Computed values

According to Boltzmann equation in the hybrid HSE06, MgMnTe2 in P-4m2 (remark: without scattering by spins) has a κ_L,max/κ_L,min at 300 K (HSE06, BTE) of 1.08, a lattice thermal conductivity along the least conductive direction at 300 K (BTE, HSE06) of 11.80 W/(m·K) and a κ_l,avg (HSE06, T = 300 K) of 12.13 W/(m·K).